Computed values

At the DFT-HSE06 level, Al₅FeCu₄ (space group P4/mmm) (remark: doubtful: it includes the strain energy of another functional's geometry) shows a formation energy from the elements of -0.15 eV per atom.
At the DFT-PBE level, Tb6Ni6As17 (space group I-43m) shows a formation energy from the elements of -0.62 eV per atom.